Computed values

[r²SCAN+rVV10] Nb2Te3 (C2/m): 4d orbital population per Nb atom (occupied states) = 4.4, occupied Nb 4d band centre relative to EF = -2.36 eV, 5s orbital population per Te atom (occupied states) = 1.7, occupied Te 5s band centre relative to EF = -11.70 eV, 5p orbital population per Te atom (occupied states) = 4.2, occupied Te 5p band centre relative to EF = -3.45 eV
[r2SCAN meta-GGA] LiSrP (P63/mmc): first-order pressure coefficient of the electronic gap = -17.4 meV/GPa, computed volume deformation potential of the band gap aV = 0.82 eV, computed direct-gap volume deformation potential aV = -0.67 eV, bulk modulus (K) = 47.2 GPa